{"formula": "cubic Ir", "sg": "Fm-3m, no. 225", "case": "(100) cleavage through a layer of interstitial H, 13.54 H per nm² or 1 per primitive cell of the plane, neutral cell, cut between atomic planes 1.92 Å apart", "xc": "PBEsol on rescaled r2SCAN geometries", "remark": "not checked against measurements", "change in rigid work of separation per H atom relative to the pure crystal [eV]": -1.95, "critical stress σ_c for rigid cleavage, estimated at the r²SCAN peak-stress opening [GPa]": 23.8, "relative change in maximum cleavage stress with respect to the pristine crystal, estimated at the separation where the r²SCAN traction peaks [%]": -52.4}